Li2MnN2 (space group P-3m1, no. 164), +0.75% uniaxial strain along [1-100]
functional: DFT-PBEsol
magnetization M: 0.60 μB/atom

NiSnO2Cl2, nanosheet, +1.5% uniaxial strain along a shortest lattice vector
functional: HSEsol
magnetization M: 0.33 μB/atom

Ni2FeCo (space group Pmm2, no. 25)
functional: LAK
magnetization M: 1.54 μB/atom

FeMn2SO7 (space group Cm, no. 8)
functional: PBE+U
magnetization M: 1.27 μB/atom

manganese monotelluride (MnTe) (space group P63/mmc, no. 194), +2% biaxial strain in the (0001) plane
functional: DFT (r2SCAN)
magnetization M: 0.00 μB/atom

SrBiFeMnO6 (space group R3, no. 146), -1.5% uniaxial strain along [0001]
functional: DFT-PBE
magnetization M: 0.80 μB/atom

AgFeGa4Se8 (space group C2, no. 5), +4.5% shear strain between [010] and [100]
functional: DFT-PBE
magnetization M: 0.29 μB/atom

Mn5FeSn2 (space group Amm2, no. 38), +2.4% biaxial strain in the (010) plane, other dimensions held
functional: rev-vdW-DF2
magnetization M: 1.36 μB/atom

MgV6Ge6 (space group P6/mmm)
functional: DFT-PBE
magnetization M: 0.00 μB/atom

CaMnSe2 (space group I41/amd, no. 141)
functional: DFT-PBE
magnetization M: 0.00 μB/atom

Mn2Sb2Te5 (space group P-3m1), spins ferromagnetic
functional: DFT (r2SCAN)
magnetization M: 1.11 μB/atom

Cs3Ni2F9 (space group P63/mmc, no. 194)
functional: DFT (r2SCAN)
magnetization M: 0.14 μB/atom